First-principles data

The reaction Zr(OCH3)2* + F* + Si(CH3)3(OCH3)(g) → Zr(OCH3)3* + SiF(CH3)3(g) at a top Zr atom (originally bonded to 6 F) on (100) crystal plane of beta-phase ZrF4, as a surface (1.54 nm² supercell) was studied in rev-vdW-DF2//r2SCAN+rVV10 (remark: not checked against measurements; a state may be metastable), where its ligand uptake energy (negative = exothermic) equals -0.03 eV. Within RPBE//r2SCAN+rVV10, the reaction Al* + F* + SiH4(g) → AlH* + SiH3F(g) at a top Al atom (originally bonded to 5 F) on amorphous-state AlF3 (1.39 nm² supercell) (remark: not checked against measurements; one site of one small amorphous model) is found to have a ligand uptake energy (negative = exothermic) of 0.57 eV. The reaction GaCl* + F* + SiCl4(g) → GaCl2* + SiFCl3(g) at a top Ga atom (originally bonded to 5 F) on amorphous GaF3 (1.39 nm² cell) was studied in r2SCAN+rVV10 (remark: not checked against measurements; a state may be metastable; one site of one small amorphous model), where its ligand uptake energy (negative = exothermic) equals -0.66 eV. The reaction Pb* + F* + CH4(g) → Pb(CH3)* + HF(g) at a top Pb atom (originally bonded to 7 F) on (111) crystal plane of beta-phase PbF2, as a surface (1.35 nm² supercell) was studied in ωB97M-V//r2SCAN+rVV10 (remark: not checked against measurements), where its ligand uptake energy (negative = exothermic) equals 2.29 eV.